DFT results

| Compound | Case | Method | Remark | Minimum pseudocubic lattice parameter [Å] | Intermediate edge length of the pseudocubic cell [Å] | Maximum pseudocubic lattice parameter [Å] |
|---|---|---|---|---|---|---|
| monoclinic HfO2, space group P21/c, doped with magnesium (3.12% of cation sites) and containing 1.56% compensating oxygen vacancies | film constrained in plane to the (111) net of the polar phase, biaxially strained by -1%, own lowest-energy orientation, alloy modeled by one Hf31MgO63 SQS | r²SCAN | not checked against measurements; the monoclinic phase is strongly distorted | 5.045 | 5.161 | 5.373 |
| tetragonal (P42/nmc) Hf0.5Zr0.5O2:Sc,F with Sc at a cation-site fraction of 6.25% and F at an anion-site fraction of 3.12% | unstressed, disorder represented by a single Hf15Zr15Sc2O62F2 quasirandom cell | GGA-PBEsol | not checked against measurements | 5.062 | 5.063 | 5.178 |